{"compound": "tungsten ditelluride", "system": "2D form, uniaxially strained by -1.5% along a shortest lattice vector", "method": "WC", "hole mass (harmonic mean over directions) [m_e]": 0.438}